DFT results

Task: estimate the PBE result for GeLuO7ScSi in P1 (remark: doubtful: it includes the strain energy of another functional's geometry).
Answer: formation energy from the elements -2.81 eV/atom

Task: estimate the PBEsol result for fluorite-type PtSn2 in Fm-3m.
Answer: formation energy from the elements -0.49 eV/atom

Task: estimate the LAK result for M'-LuTaO4 in P2/c (remark: doubtful: it includes the strain energy of another functional's geometry).
Answer: formation energy from the elements -3.62 eV/atom

Task: estimate the PBE+D3(BJ) result for a 2D slab of FeNbSe4 in Cm (1-layer slab).
Answer: formation energy from the elements -0.48 eV/atom

Q: What does rSCAN give for BiGeSbSe4 in R3m (remark: doubtful: it includes the strain energy of another functional's geometry)?
A: The formation energy from the elements is -0.27 eV/atom.

Task: estimate the PET-OMat-S (machine-learned potential) result for Ru5Si3 in Pbam.
Answer: formation energy from the elements -0.44 eV/atom

Q: What does PBE give for As3Ga6PSb2 in P1 (remark: doubtful: it includes the strain energy of another functional's geometry)?
A: The formation energy from the elements is -0.26 eV/atom.

Q: What does PET-OMat-S (machine-learned potential) give for CdZnSeTe in R3m?
A: The formation energy from the elements is -0.56 eV/atom.